We ran HSE06 ΔSCF on r²SCAN+rVV10 geometries on a Hf atom (in a molecule with no bond to the surface; bonded to O and 11 C) of intact adsorbed Hf(MeCp)2Me(OMe) on amorphous SiO2 with 4.1 OH per nm² (coverage 0.69 per nm²) (remark: its lab check passed, but had no case like this; one small patch, and a learned potential made the glass; the surface is metastable, as it has a lower form; its calibration, in a metal, may not carry over; less sure for a transition metal in a compound) and found that its Hf 4f7/2 XPS binding energy referred to the vacuum level of the surface before adsorption and calibrated to a single measured peak is 21.16 eV.

When a Hf atom (in C8H23HfN4; bonded to 4 N) of reacted Hf(NMe2)4 (split into C8H23HfN4 (on W) and H (on W)) on bare W(110) (coverage 0.88 per nm²) is calculated with PBEsol ΔSCF on r²SCAN+rVV10 geometries (remark: its lab check passed, but had no case like this; its calibration, in a metal, may not carry over; other products may be lower; less sure for a transition metal in a compound), the Hf 4f7/2 core-level binding energy relative to E_F (calibrated against one experimental peak) is 14.94 eV.

When a surface Hf atom (bonded to 6 O, and to O of the adsorbate; 1.3 Å below the adsorbate-free surface's top heavy atom; one of 2 alike) beside intact adsorbed acetic acid on clean monoclinic HfO2(-111) surface (adsorption density 0.76 nm⁻²) is calculated with HSE06 ΔSCF on r²SCAN+rVV10 geometries (remark: its lab check passed, but had no case like this; its calibration, in a metal, may not carry over; at best metastable, as a reacted form is lower; less sure for a transition metal in a compound), the Hf 4f7/2 XPS binding energy referred to the vacuum level of the surface before adsorption and calibrated to a single measured peak is 21.59 eV.

When a Hf atom (in C9H24HfN3; bonded to 3 N, and to 2 O of the surface) of the adsorbed product of the step Hf(NEtMe)4 → Hf(NEtMe)3* + NEtMe* on bare wurtzite ZnO(10-10) (coverage 0.75 per nm²) is calculated with r²SCAN ΔSCF on r²SCAN+rVV10 geometries (remark: its lab check passed, but had no case like this; its calibration, in a metal, may not carry over; the product may have lower forms; less sure for a transition metal in a compound), the Hf 4f7/2 XPS binding energy referred to the vacuum level of the surface before adsorption and calibrated to a single measured peak is 21.19 eV.

We ran PBEsol ΔSCF on r²SCAN+rVV10 geometries on a Hf atom (in C4H12HfO4; bonded to 4 O, and to 2 Cl of the surface) of reacted Hf(OMe)4 (turned into C4H12Cl2HfO4 (with Cl2 from the slab, on Si)) on Si(100)-(2×1), with one Cl on each dimer atom (coverage 0.85 per nm²) (remark: its lab check passed, but had no case like this; its calibration, in a metal, may not carry over; other products may be lower; less sure for a transition metal in a compound) and found that its Hf 4f7/2 XPS binding energy referred to the vacuum level of the surface before adsorption and calibrated to a single measured peak is 21.44 eV.

When a Hf atom (in C6H18HfN3; bonded to 3 N, and to 2 O of the surface) of the adsorbed product of the step O-H* + Hf(NMe2)4 → O-Hf(NMe2)3* + HNMe2 on hydroxylated m-ZrO2(-111) at a bridging OH coverage of 4.5 nm⁻² (adsorption density 0.75 nm⁻²) is calculated with r²SCAN ΔSCF on r²SCAN+rVV10 geometries (remark: its lab check passed, but had no case like this; its calibration, in a metal, may not carry over; the product may have lower forms; less sure for a transition metal in a compound), the Hf 4f7/2 XPS binding energy referred to the vacuum level of the surface before adsorption and calibrated to a single measured peak is 20.10 eV.

We ran HSE06 ΔSCF on r²SCAN+rVV10 geometries on a Hf atom (in C6H18HfN3; bonded to 3 N, and to 4 O of the surface) of the adsorbed product of the step O-H* + Hf(NMe2)4 → O-Hf(NMe2)3* + HNMe2 on OH-terminated β-Ga2O3(010) with 5.8 terminal and 5.8 bridging hydroxyls per nm² (adsorption density 0.73 nm⁻²) (remark: its lab check passed, but had no case like this; its calibration, in a metal, may not carry over; the product may have lower forms; less sure for a transition metal in a compound) and found that its Hf 4f7/2 XPS binding energy referred to the vacuum level of the surface before adsorption and calibrated to a single measured peak is 20.51 eV.

When a Hf atom (bonded to 4 O, and to O and Ru of the surface) of intact adsorbed Hf(OMe)4 on O(2×2)/Ru(0001) surface with hcp-site O at 1/4 ML coverage (adsorption density 0.99 nm⁻²) is calculated with PBEsol ΔSCF on r²SCAN+rVV10 geometries (remark: its lab check passed, but had no case like this; its calibration, in a metal, may not carry over; less sure for a transition metal in a compound), the Hf 4f7/2 core-level binding energy relative to E_F (calibrated against one experimental peak) is 15.22 eV.

We ran PBEsol ΔSCF on r²SCAN+rVV10 geometries on a Hf atom (bonded to 4 F, and to Mo of the surface) of intact adsorbed HfF4 on bare Mo(110) (coverage 0.89 per nm²) (remark: its lab check passed, but had no case like this; its calibration, in a metal, may not carry over; less sure for a transition metal in a compound) and found that its Hf 4f7/2 core-level binding energy relative to E_F (calibrated against one experimental peak) is 15.60 eV.

We ran r²SCAN ΔSCF on r²SCAN+rVV10 geometries on a Hf atom (bonded to 4 Cl, and to O of the surface) of intact adsorbed HfCl4 on Ir(111), with a quarter layer of O in fcc hollows (2×2) (coverage 0.98 per nm²) (remark: its lab check passed, but had no case like this; its calibration, in a metal, may not carry over; less sure for a transition metal in a compound) and found that its Hf 4f7/2 core-level binding energy relative to E_F (calibrated against one experimental peak) is 16.19 eV.

When a Hf atom (in C3H9HfO3; bonded to 3 O, and to 3 O of the surface) of the adsorbed product of the step O-H* + Hf(OMe)4 → O-Hf(OMe)3* + MeOH on surface-hydroxylated (0001) α-Al2O3 (areal density of bridging OH = 15.3 nm⁻²) (adsorption density 0.73 nm⁻²) is calculated with r²SCAN ΔSCF on r²SCAN+rVV10 geometries (remark: its lab check passed, but had no case like this; its calibration, in a metal, may not carry over; the product may have lower forms; less sure for a transition metal in a compound), the Hf 4f7/2 XPS binding energy referred to the vacuum level of the surface before adsorption and calibrated to a single measured peak is 19.92 eV.